{"formula": "ScSbSi2S6", "sg": "R3", "xc": "HSE06 hybrid DFT", "calculated band gap [eV]": 2.21}
{"formula": "GdSiSe3", "sg": "P2_1/c, No. 14", "xc": "r2SCAN meta-GGA", "calculated band gap [eV]": 1.55}
{"formula": "Y2HfN3", "sg": "P-3m1, No. 164", "xc": "r2SCAN meta-GGA", "formation energy [eV/atom]": -1.97}
{"formula": "Ba2SrTi2O7", "sg": "I4/mmm, No. 139", "xc": "r²SCAN+rVV10", "density [g/cm³]": 5.75, "energy above competing phases [meV/atom]": 7, "cohesive energy [eV/atom]": 6.44}
{"formula": "Sc5Pt26Bi10", "sg": "I4, No. 79", "xc": "r2SCAN meta-GGA", "net magnetic moment [μB/atom]": 0.00}
{"formula": "CsZr6Si6Te4Se2I", "sg": "Cmcm, No. 63", "xc": "r²SCAN+rVV10", "volume [Å³/atom]": 23.9}
{"formula": "CdF2·2H2O", "sg": "I-4m2", "xc": "r²SCAN+D4", "volume [Å³/atom]": 9.2}
{"formula": "Mn2Fe", "sg": "I4/mmm", "xc": "r2SCAN meta-GGA", "net magnetic moment [μB/atom]": 0.00}
{"formula": "Sc2Ga4O9(100)", "sg": "C2/m, No. 12", "xc": "r2SCAN meta-GGA", "surface energy [J/m2]": 0.76}
{"formula": "PaCoSn(210)", "sg": "F-43m, No. 216", "case": "no spin", "xc": "r2SCAN meta-GGA", "surface energy [J/m2]": 1.47}
{"formula": "MgBeSe2", "sg": "I-42d, No. 122", "xc": "HSE06 hybrid DFT", "net magnetic moment [μB/atom]": 0.00}
{"formula": "La6Rh5(10-10)", "sg": "P-31m, No. 162", "xc": "DFT-LDA", "work function [eV]": 2.80}
{"formula": "MgTiO2(0001)", "sg": "P-6m2, No. 187", "xc": "r2SCAN meta-GGA", "surface energy [J/m2]": 1.64}
{"formula": "ThW6S8", "sg": "R-3, No. 148", "xc": "HSE06 hybrid DFT", "calculated least direct gap [eV]": 1.48, "calculated band gap with spin-orbit coupling [eV]": 1.32}
{"formula": "cubic KTaO3", "xc": "an optimally tuned hybrid (PBE-based, with a spin-orbit correction)", "calculated excess of the least direct gap over the band gap, by the optimally tuned hybrid [eV]": 0.56}
{"formula": "In8W7Se14S8", "sg": "R3, No. 146", "xc": "r2SCAN meta-GGA", "density [g/cm³]": 6.09, "energy above competing phases [meV/atom]": 20, "cohesive energy [eV/atom]": 4.34}
{"formula": "ZnSnS2", "sg": "Pnma, No. 62", "xc": "HSE06+D3", "calculated band gap [eV]": 2.13}
{"formula": "TbCu2Tl", "sg": "Fm-3m", "case": "face: (1 0 0)", "xc": "PBEsol, with faces that a learned potential relaxed and DFT didn't", "formation energy of a 5 nm particle, from slabs that a learned potential relaxed and DFT didn't [eV per atom]": -0.015}
{"formula": "LaBiSb", "sg": "Cmcm, No. 63", "xc": "r²SCAN+D4", "volume [Å³/atom]": 33.2}
{"formula": "Y9Bi2RuSe6", "sg": "R-3, No. 148", "xc": "r²SCAN+rVV10", "bulk modulus [GPa]": 69}
{"formula": "NiFe2O4", "sg": "P4_122, No. 91", "case": "elements: metals", "xc": "r²SCAN+U", "energy of the cheapest swap of two unlike atoms [eV]": 0.17}
{"formula": "Hf3Os2Hg2", "sg": "I4/mmm, No. 139", "xc": "r2SCAN meta-GGA", "net magnetic moment [μB/atom]": 0.00}
{"formula": "SnTe", "sg": "P6_3/mmc, No. 194", "xc": "r²SCAN+rVV10", "bulk modulus [GPa]": 46, "measured": "SnTe (cubic, Fm-3m): bulk modulus = 44.7 GPa (single crystal, 150 K, from single-crystal elastic constants)"}
{"formula": "Zn5In4Ga4S17", "sg": "I-4", "xc": "r2SCAN meta-GGA", "electronic permittivity by r2SCAN": 5.65}